First-principles data

According to HSE06, the zirconium-lithium pair (Zr_Ga–Li_Ga) in monoclinic Ga2O3 (in its lowest form at each charge) (remark: the supercell may bias an open shell's anisotropy; not checked against measurements) has a slope of the formation energy with tensile biaxial strain in the (001) plane (charge +1, Fermi level at the valence band top) of -198 meV/% and a slope of the formation energy with tensile strain under uniaxial stress along [100] (charge +1, Fermi level at the valence band top) of -61 meV/%.

According to r²SCAN, a substitutional osmium impurity at the tin site (Os_Sn) in rutile SnO2 [P4_2/mnm] (in its lowest form at each charge) (remark: the supercell may bias an open shell's anisotropy; not checked against measurements) has a slope of the formation energy with tensile biaxial strain in the (001) plane (charge +1, Fermi level at the valence band top) of 73 meV/% and a slope of the formation energy with tensile strain under uniaxial stress along [100] (charge +1, Fermi level at the valence band top) of 15 meV/%.

According to HSEsol, the yttrium-lanthanum pair (Y_Hf–La_Hf) in hafnon (HfSiO4) (in its lowest form at each charge) (remark: the supercell may bias an open shell's anisotropy; not checked against measurements) has a slope of the formation energy with tensile biaxial strain in the (001) plane (charge -1, Fermi level at the valence band top) of -479 meV/%, a slope of the formation energy with tensile strain under uniaxial stress along [100] (charge -1, Fermi level at the valence band top, minimum over orientations) of -246 meV/% and a slope of the formation energy with tensile strain under uniaxial stress along [100] (charge -1, Fermi level at the valence band top, maximum over orientations) of -206 meV/%.

According to DD-r²SCAN, the titanium-aluminum pair (Ti_Hf–Al_Hf) in o-HfO2 [Pca2_1] (in its lowest form at each charge) (remark: the pair may not be bound; the supercell may bias an open shell's anisotropy; not checked against measurements) has a slope of the formation energy with tensile biaxial strain in the (001) plane (charge -2, Fermi level at the valence band top) of -12 meV/% and a slope of the formation energy with tensile strain under uniaxial stress along [100] (charge -2, Fermi level at the valence band top) of -16 meV/%.

According to DD-r²SCAN, the vacancy-aluminum pair (V_Sc–Al_Sc) in bixbyite Sc2O3 (in its lowest form at each charge) (remark: the supercell may bias an open shell's anisotropy; not checked against measurements) has a slope of the formation energy with tensile biaxial strain in the (001) plane (charge 0, minimum over orientations) of 46 meV/%, a slope of the formation energy with tensile biaxial strain in the (001) plane (charge 0, maximum over orientations) of 84 meV/%, a slope of the formation energy with tensile strain under uniaxial stress along [110] (charge 0, minimum over orientations) of -24 meV/% and a slope of the formation energy with tensile strain under uniaxial stress along [110] (charge 0, maximum over orientations) of 89 meV/%.

According to DD-r²SCAN, Tc on Al's site in alpha-Al2O3 [R-3c] (in its lowest form at each charge) (remark: the supercell may bias an open shell's anisotropy; not checked against measurements) has a slope of the formation energy with tensile biaxial strain in the (001) plane (charge +1, Fermi level at the valence band top) of -109 meV/% and a slope of the formation energy with tensile strain under uniaxial stress along [100] (charge +1, Fermi level at the valence band top) of -39 meV/%.

At the DD-r²SCAN level, a substitutional iron impurity at the silicon site (Fe_Si) in β-Si3N4 [P6_3/m] (in its lowest form at each charge) (remark: the spin is unsure; the supercell may bias an open shell's anisotropy; not checked against measurements) shows a slope of the formation energy with tensile biaxial strain in the (001) plane (charge 0) of -233 meV/%, a slope of the formation energy with tensile strain under uniaxial stress along [100] (charge 0, minimum over orientations) of -98 meV/% and a slope of the formation energy with tensile strain under uniaxial stress along [100] (charge 0, maximum over orientations) of -32 meV/%.

According to HSE06, N on O's site next to N on O's site in MgO [Fm-3m] (in its lowest form at each charge) (remark: the supercell may bias an open shell's anisotropy; not checked against measurements) has a slope of the formation energy with tensile biaxial strain in the (001) plane (charge -1, Fermi level at the valence band top, minimum over orientations) of -110 meV/%, a slope of the formation energy with tensile biaxial strain in the (001) plane (charge -1, Fermi level at the valence band top, maximum over orientations) of -82 meV/%, a slope of the formation energy with tensile strain under uniaxial stress along [110] (charge -1, Fermi level at the valence band top, minimum over orientations) of -84 meV/% and a slope of the formation energy with tensile strain under uniaxial stress along [110] (charge -1, Fermi level at the valence band top, maximum over orientations) of 6 meV/%.

According to r²SCAN, the lanthanum-chlorine pair (La_Zr–Cl_O) in m-ZrO2 (in its lowest form at each charge) (remark: the supercell may bias an open shell's anisotropy; unreliable, as a carrier is only weakly bound; not checked against measurements) has a slope of the formation energy with tensile biaxial strain in the (001) plane (charge -1, Fermi level at the valence band top) of -475 meV/% and a slope of the formation energy with tensile strain under uniaxial stress along [100] (charge -1, Fermi level at the valence band top) of -110 meV/%.

According to HSE06, the nitrogen-carbon pair (N_O–C_O) in quartz (SiO2) [P3_221] (in its lowest form at each charge) (remark: the supercell may bias an open shell's anisotropy; depends on the cell's size; not checked against measurements) has a slope of the formation energy with tensile biaxial strain in the (001) plane (charge 0) of 110 meV/%, a slope of the formation energy with tensile strain under uniaxial stress along [100] (charge 0, minimum over orientations) of -24 meV/% and a slope of the formation energy with tensile strain under uniaxial stress along [100] (charge 0, maximum over orientations) of 133 meV/%.

At the HSE06 level, the vacancy-boron pair (V_O–B_Si) in Si2N2O [Cmc2_1] (in its lowest form at each charge) (remark: the supercell may bias an open shell's anisotropy; not checked against measurements) shows a slope of the formation energy with tensile biaxial strain in the (001) plane (charge 0) of 13 meV/% and a slope of the formation energy with tensile strain under uniaxial stress along [100] (charge 0) of -23 meV/%.